First-principles data

## Cs2GeF2Cl4 [I4/mmm]
r²SCAN results
lattice parameter along the a axis: 7.055 Å
c lattice constant: 10.29 Å
ρ: 3.361 g/cm³
⟨dNN⟩: 2.424 Å

## CaNi4O8 [R-3m]
HSE06 results
largest atomic spin magnetic moment: 1.732 Bohr magnetons

## TaWAs2 [Imm2]
GGA-PBEsol results
formation energy per atom: -0.26 eV atom⁻¹

## SmIr2Sn2 [I4/mmm]
GGA-PBEsol results
ρ: 12.03 g/cm³
⟨dNN⟩: 2.749 Å
lattice parameter along the a axis: 4.337 Å
c lattice constant: 11.34 Å
average distance from the Sn site to its 5 nearest neighbors: 2.640 Å

## RbPtO6I [P312]
r²SCAN results
atomic volume: 16.6 Å³/atom

## ordered BeCd0.5Zn0.5Se2 [P3m1]
MACE-MPA-0 (machine-learned potential) results
bulk elastic modulus: 63 GPa

## Li3SbS4 [P-43m], -0.5% equibiaxial strain in (001)
LDA results
remark: doubtful
mean clamped-ion dielectric constant: 4.655
orientationally averaged refractive index in the long-wavelength limit: 2.158

## RuPt5Al6 [C2/m]
r²SCAN results
remark: doubtful: the cell and its end members may not have kept one structure
ΔE_mix vs. Pm-3m RuAl and Pm-3m PtAl: -48.19 meV/atom

## ordered MgSe0.5Te0.5 [P4/mmm]
vdW-DF2 results
electron effective mass m*: 0.21 m₀

## CaSF6 [C2]
HISS+SOC results
calculated band gap: 7.66 eV

## MgZr2Au3 [P4/mmm], keeping the MgTi2Au3 lattice
HISS results
calculated band gap: 0.00 eV

## Sr2RuZnO6 [C2/m]
GGA-PBEsol results
remark: without LO-TO splitting
highest Γ-point phonon frequency: 737 1/cm